| formula | symmetry | theory | magnetic moment [μB/atom] |
|---|---|---|---|
| AgNbO3 | Pmc21 | r²SCAN | 0.0 |
| Be5MgN4 | R3m, #160 | r²SCAN | 0.0 |